Calculated properties

According to rev-vdW-DF2, Ti₂Se₅S (space group Pm) has a volume of 21 Å³ per atom. According to r²SCAN, the (110) surface of Ti3Se4 (space group C2/m) (6.7 Å film) has a mean distance to the nearest neighbour of 2.458 Å, a distance between the film's outermost nuclei of 6.205 Å and a shortest distance between two atoms of 2.402 Å. According to HSE12, the (110) surface plane of Ca₂AuBi (space group Fm-3m) (film 7.9 angstroms in thickness) (remark: doubtful) has a work function of 3.2 eV. At the RPA@r2SCAN level, VMoN₂ (space group Pmm2) shows an energy of mixing from MoN and VN in the P-6m2 structure of -26.43 meV/atom. According to r²SCAN, P substituting for N (site 2 of 8) in In3GaAl4N8 (space group P3m1) (1 in 32) has a lattice constant a of 3.294 Å, a lattice constant c of 21.52 Å, a mean distance from the doped site to its 4 nearest neighbours of 2.275 Å and a change in volume per atom of 1.914 %. According to r2SCAN+D3(BJ), a neutral Zr vacancy (site 1 of 2) in ZrO2 (space group C2/m) (36-atom cell) has a net spin moment of the cell of 4 μB and a largest spin moment on one atom of 0.846 μB. At the r²SCAN level, lanthanum at the barium position in tetragonal Ba122 (1 out of 5) shows a lattice constant a of 3.935 Å, a lattice constant c of 12.29 Å, a mean distance from the doped site to its 22 nearest neighbours of 3.645 Å and a change in volume per atom of -2.340 %. According to GGA-PBEsol, a neutral niobium self-interstitial in LaNbSi₃ (space group P6₃/mmc) (30-atom cell, μ_i = μ_i(pure element)) has a formation energy of 4.0 eV. According to GGA-PBEsol, tantalum at the scandium position (14-fold site) in Sc₄PtPd₂Zn (space group R-3m) (1 out of 16) has a substitution energy of 1.9 eV. At the r²SCAN level, the (11-20) surface plane of O3-type sodium titanium disulfide (film 10.4 angstroms in thickness) shows a surface energy of 0.6 J/m². At the GGA-PBEsol level, the (100) surface of BaSrSi (space group Pnma) (8.4 Å film) (remark: doubtful: the gap is so narrow that the bands may be crossed or inverted) shows a theoretical smallest direct gap of 0.060 eV. At the CAM-B3LYP level, sodium antimony disulfide (space group C2/m) shows an onset of strong absorption (10 per μm) of 4.757 eV, a reflectance at 589 nm of 20.09 %, a refractive index at 589 nm of 2.625, an extinction coefficient at 589 nm of 0.000, a refractive index at 193 nm of 3.570 and an extinction coefficient at 193 nm of 2.338.